Computed values

Crystal; System; Method; Remark; Average initial-state B 1s core-level shift (CLS, binding-energy scale) from pristine bulk for 3 atoms in the shell 2.5 Å from the defect center, lower in value of the shell's 2 environments [eV]; Boron 1s initial-state chemical shift in binding energy, referenced to the perfect lattice and averaged over the 4 atoms in the higher-valued of 2 distinct sets lying 2.5 Å from the centre of the defect [eV]; B 1s core-electron binding energy shift ΔCEBE referenced to defect-free bulk (initial-state model, mean of 3 atoms at a distance of 2.8 Å from the defect centre) [eV]
zincblende BN; C_B–Hᵢ, charge state 0; DFT-r2SCAN; such values missed their lab check, which had only other elements; -0.52; 0.29; -0.05